amorphous HfO2/amorphous SiO2 heterostructure, O atom (bonded to 3 Hf at 2.02 to 2.40 Å; 3.8 Å from the defect's centre; 4.3 Å into the amorphous HfO2 from the interface) at a regular Hf atom (as a self-trapping site) (charge -1; spin moment 1 μB; 2.0 Å into the amorphous HfO2 from the interface) in a stack
functional: PBEsol ΔSCF on HSE06 geometries
remark: atoms' shifts narrowly missed their lab check; one small model of the interface; includes a wider rearrangement of the stack
initial-state O 1s CLS vs. the mean line of the defect-free a-HfO2 interior: -0.50 eV
core-hole relaxation contribution to the O 1s chemical shift vs. the defect-free a-HfO2 interior average: -0.19 eV

an O vacancy near the interface of amorphous Al2O3 on amorphous SiO2, 2.6 Å into the amorphous Al2O3 from interface 1, total charge +1, reaction: H in the O vacancy → the vacancy + H on a nearby anion
functional: r2SCAN + transition-state theory with a kT/h prefactor
remark: one path at one site in one model; not checked against measurements
order of magnitude, log10(k/s⁻¹), of the forward rate with zero-point vibrational energy correction at 125 °C: -31.5
order of magnitude, log10(k/s⁻¹), of the forward rate with zero-point vibrational energy correction at 400 °C: -13.2

SiI2OH adsorbed on Ru/Si-terminated CsCl-type RuSi(110)
functional: optB88-vdW//rev-vdW-DF2
remark: the same calculation in rev-vdW-DF2 missed its lab check
formation energy with H2O(g), SiH4(g), HI(g) and H2(g) as reference species: -4.38 eV

Co native oxide surface model: wurtzite CoO(0001), 5.7 OH/nm², all bridging, reaction O-H* + HfCp(OMe)3 → O-Hf(C5H5)(OMe)2* + MeOH (HfCp(OMe)3 = (cyclopentadienyl)trimethoxohafnium), 1.40 nm² periodic slab model
functional: r2SCAN+rVV10
remark: this method missed its lab check on barriers
TS energy relative to separated reactants: -1.89 eV

cyclo[C(CH3)CH2CH2CH2CH] on the Si termination of PtSi(011) (axis setting b < a < c)
functional: detailed balance with unit sticking on r2SCAN+rVV10//rev-vdW-DF2
remark: the same calculation in rev-vdW-DF2 missed its lab check on binding energies
log10 k_des (s⁻¹) at 200 °C: -3.2
log10 k_des (s⁻¹) at 300 °C: 0.5
log10 k_des (s⁻¹) at 400 °C: 3.1

an isolated pair of neutral C and W atoms, lowest electronic state found, spin-unrestricted
functional: scalar-relativistic r2SCAN
net number of unpaired spins at a separation of 0.5 Å: 0.00
net number of unpaired spins at a separation of 0.6 Å: 2
net number of unpaired spins at a separation of 0.7 Å: 2
net number of unpaired spins at a separation of 0.8 Å: 2
net number of unpaired spins at a separation of 0.9 Å: 4
net number of unpaired spins at a separation of 1.2 Å: 2

gas-phase dissociative ionization e⁻ + Fe(CO)3(NCMe) → Fe(CO)2(NCMe) + CO⁺ + 2 e⁻, NCMe: acetonitrile
functional: r2SCAN-D4//ωB97X-D3(BJ)
remark: not checked against measurements; a ground state's spin is unsure
thermochemical reaction threshold ΔE(0 K): 15.54 eV

reconstructed hydroxylated hexagonal La2O3(0001) with OH groups after adsorption of 3.3 HF/nm², in-plane supercell area: 1.20 nm2
functional: r2SCAN+rVV10
remark: a rebuilt layer, which a real surface needn't reach
mean QTAIM (Bader) atomic charge in the starting surface, surface La subsequently bonded to 1 added F: 2.12 e
q_La from Bader analysis, averaged over surface La with 1 bonded added F, after modification: 2.17 e
pre-modification average La–O back-bond distance (bonds that remain unbroken) at surface La sites that bind 1 added F: 2.448 angstrom
mean bond distance from surface La carrying 1 added F to its back-bonded O neighbours, intact bonds, after modification: 2.462 angstrom

InGaZnO4 in the amorphous phase, O atom (bonded to 1 In, 1 Ga and 1 Zn; 3.25 Å from the defect) at an O vacancy (charge 0; the missing O was bonded to 1 In and 2 Zn; nearest metals Zn at 1.9 Å, In at 1.9 Å, Zn at 2.3 Å, Ga at 2.8 Å and Ga at 3.0 Å)
functional: r2SCAN
remark: not checked against measurements; a learned potential made the glass; with the core hole its sign may differ
O 1s binding energy shift in the initial-state approximation, relative to the O mean in the pristine film: 0.05 eV
defect-induced initial-state shift in the O 1s binding energy of the same atom: 0.02 eV

the gas-phase reaction B(SiCl3)Cl2 → BCl2 + SiCl3
functional: CCSD(T)//PBE0-D3(BJ)
remark: not checked against measurements
enthalpy of bond dissociation at 298 K: 363.6 kJ/mol

HfAl2O5 glass, reaction Al-O + NH3 → Al-NH2 + H-O of one molecule with one Al-O bond, at one 1.83 Å bond picked for a low transition state and for a low product, with the attacked Al bonded to 4 O, and the leaving O to 2 Al and 1 Hf at angles of 109° and 132° to the bond
functional: PBE0-D3(BJ) on r2SCAN+rVV10 geometries
remark: a learned potential made the glass
calculated band gap at Γ of the host cell before the molecule is added: 6.58 eV
calculated Γ-point electronic gap of the cell in the initial state (molecule in place, not yet reacted): 6.68 eV
calculated HOMO–LUMO gap of the transition-state cell at Γ: 6.73 eV
calculated product-state energy gap of the cell at the Gamma point: 6.75 eV

the reaction CH3C(CH)CH3* → CH3C(C)CH3* + H* on Si-terminated TaSi2(10-12)
functional: harmonic transition-state theory on rev-vdW-DF2
remark: this method missed its lab check on barriers
log10(kf/s⁻¹) at 200 °C: 4.6
log10(kf/s⁻¹) at 300 °C: 6.0
log10(kf/s⁻¹) at 400 °C: 7.0
common logarithm of the rate constant of the back reaction in s⁻¹ per site, at 300 °C and unit coverages: 5.3

regular C-C bond with added H near the interface of SiO2 on the polar faces of 4H-SiC (model 4), distance from interface 1 1.1 Å, within 4H-SiC, (0001) Si-face in contact with SiO2
functional: HSE06
remark: one site in one model; the defect moves or rebonds away from this site
net spin moment of the cell at charge -1: 0.00 Bohr magnetons
shortest bond distance from the H atom, to a neighbouring C, charge state -1: 1.095 angstrom
intrinsic atomic orbital (IAO) partial charge of H in charge state -1: 0.16 e

alpha-Al2O3, nitrogen at an interstitial site (N_i), in the q = +3 charge state
functional: r2SCAN
remark: such values missed their lab check; metastable, as the same atoms form a lower defect
initial-state O 1s BE shift vs. pristine bulk (one atom at 3.0 Å from the defect center, lower-valued of 2 distinct environments there): 1.22 eV
initial-state ΔEB(O 1s) w.r.t. perfect crystal (one atom at r = 3.0 Å from defect center, higher-valued of 2 site types at this r): 1.45 eV
initial-state chemical shift of the oxygen 1s binding energy for one atom 3.8 Å from the centre of the defect, referenced to the perfect lattice: 1.47 eV

ring-opening reaction of cyclo[CCCH(O)CHCHCH]* to adsorbed CCHCHCHCH(C)O over Ru(10-15)
functional: optB88-vdW//rev-vdW-DF2
remark: not checked against measurements
reaction energy E_rxn, non-interacting separate adsorbates: -0.39 eV

bare RuAl(110), O atom (in Cl3MoO; bonded to Mo, and to Al of the surface) of reacted MoOCl4 (split into Cl3MoO (on Al and Ru) and Cl (on Al and Ru)), coverage 1.00 per nm²
functional: r2SCAN on r2SCAN+rVV10 geometries
remark: other products may be lower
atoms-in-molecules (AIM) charge on O in the ground state: -1.12 e
net Bader charge of the core-ionized oxygen atom, core-hole charge included: -0.77 e
adsorbate Bader electron gain in the core-hole state (overstates charge transfer): 0.82